PBE0@PBE run on InGaSSe (space group P3m1), +1.2% biaxial strain in the (0001) plane finished: computed VBM–CBM gap = 1.64 eV
GGA-PBE run on Fe3CoPd2 (space group P3m1) finished: computed VBM–CBM gap = 0.00 eV
r²SCAN run on C (space group Fd-3m), -3% biaxial strain in the (001) plane finished: computed VBM–CBM gap = 3.86 eV [measured: unstrained C (diamond, Fd-3m): band gap 5.4 eV (0 K)]
GGA-PBEsol run on Cd4Hg2SeTe5 (space group P3m1), +1.2% biaxial strain in the (0001) plane finished: computed VBM–CBM gap = 0.00 eV